{"formula": "AlSb", "sg": "F-43m, No. 216", "case": "substitutional beryllium impurity at the aluminum site, charge state -1, free-carrier scattering neglected, defect concentration 1 × 10²⁰ cm⁻³", "xc": "PBEsol (partly with r2SCAN force constants) + T-matrix and Boltzmann transport", "remark": "the same calculation in r2SCAN missed its lab check on dopants that give free carriers; the defect's scattering is probably a little low", "lattice thermal conductivity κL at 300 K including only the force-constant perturbation of the defect [W m⁻¹ K⁻¹]": 36.2}
{"formula": "beta-Si3N4", "sg": "P63/m", "case": "interstitial Al", "xc": "HSE06", "remark": "a lower state may be missing; a charge may not be stable; an unsure finite-size correction; the carriers may be the host's own; the host's gap may be too narrow; this method missed its lab check", "ε(−4/−5) − Ev [eV]": 5.47, "Ec − ε(−4/−5) [eV]": 0.30}
{"formula": "reaction Ru(CH2CHCHCH2)(PhEt)(g) + 32 O3(g) → Ru(s) + 12 CO2(g) + 32 O2(g) + 8 H2O(g)", "case": "PhEt: ethylbenzene", "xc": "rev-vdW-DF2", "remark": "this method missed its lab check, putting depositions too far uphill", "ΔEel for the reaction [eV]": -108.89, "ΔrG at 200 °C, pi = 1 bar for every gas [eV]": -121.50, "ΔrG at 300 °C, pi = 1 bar for every gas [eV]": -124.24, "ΔrG at 400 °C, pi = 1 bar for every gas [eV]": -126.92}
{"formula": "CaCu5-type LaCu5", "sg": "P6/mmm, No. 191", "case": "(11-20) surface orientation, in-plane transport direction orthogonal to [0001], no grain boundaries, purely diffuse surface scattering", "xc": "r2SCAN + a Boltzmann size-effect model", "remark": "not checked against measurements; its bulk resistivity comes from a calculation that missed its lab check; the phonons aren't converged", "resistivity at 295 K for a film thickness of 5 nm [μΩ cm]": 48.6, "resistivity at 295 K for a film thickness of 10 nm [μΩ cm]": 40.9, "resistivity at 295 K for a film thickness of 20 nm [μΩ cm]": 37.1}
{"formula": "gaseous As(CF3)", "case": "name: (trifluoromethyl)arsenic", "xc": "ωB97M-V//ωB97X-D3(BJ)", "energy of the optimised, rearranged cation relative to the vertically ionised molecule [eV]": -1.43, "E(anion, optimized) − E(anion, neutral geometry) [eV]": -0.12}
{"formula": "aqueous reaction of HCl with SiF3–N(SiH3)2 (a molecular model of silicon nitride) to cleave the Si–N linkage", "case": "reactants plus 3 explicit H2O, preformed etchant complex conc. 1 M, associative mechanism", "xc": "r2SCAN-D4/SMD//B3LYP-D4", "remark": "this method missed its lab check; ωB97M-V's Si-N barriers are far below those from measured etch rates", "overall free-energy barrier ΔG‡ (25 °C, largest climb from the reactants or any earlier minimum) [kJ/mol]": 51.9, "common logarithm of the transition-state theory (TST) rate per bond per second with 1 molar pre-associated etchant at 25 °C": 3.7}
{"formula": "the reaction CHOH* → CH* + OH* on Mo(110)", "xc": "rev-vdW-DF2", "remark": "this method missed its lab check", "intrinsic activation energy of the surface step, from the adsorbed reactant [eV]": 0.19}
{"formula": "gas-phase dissociative ionization e⁻ + C6H5I → Ph + I⁺ + 2 e⁻", "case": "parent molecule: iodobenzene", "xc": "ωB97M-V//ωB97X-D3(BJ)", "thermochemical onset at 0 K [eV]": 13.15}
{"formula": "LuZn3", "sg": "Pnma", "case": "r2SCAN structure, axes b < a < c", "xc": "PBEsol + Boltzmann transport with a constant mean free path", "remark": "not checked against measurements", "three-axis-averaged transverse orbital Δρ/ρ(0) at Bℓ = 100 T nm (ℓ the mean free path) [%]": 2.8, "three-axis-averaged transverse orbital Δρ/ρ(0) at Bℓ = 1000 T nm (ℓ the mean free path) [%]": 56, "orbital LMR at B × MFP = 100 T nm (mean of three axes) [%]": 0.88, "orbital LMR at B × MFP = 1000 T nm (mean of three axes) [%]": 15}
{"formula": "gas-phase dissociation GaMeI2⁻ → GaI2⁻ + CH3", "xc": "ωB97M-V//ωB97X-D3(BJ)", "remark": "not checked against measurements", "ΔE_diss(0 K) [eV]": 1.22}
{"formula": "MgIn", "sg": "P4/mmm", "case": "r2SCAN structure", "xc": "LAK", "ρλ along the a axis at constant λ [×10⁻¹⁶ Ω m²]": 7.86, "ρλ along the c axis at constant λ [×10⁻¹⁶ Ω m²]": 8.58, "ρ×λ figure of merit (constant mean free path, from the isotropic average of the conductivity tensor) [×10⁻¹⁶ Ω m²]": 8.09}
{"formula": "WAl5", "sg": "P6322, No. 182", "case": "(10-11) slab, outer planes as cut: W/Al/W/Al at depths of 0.0/0.3/0.6/0.9 Å", "xc": "RPBE//rev-vdW-DF2", "remark": "not checked against measurements", "surface energy σ (at mid-range chemical potentials) [J m⁻²]": 2.6}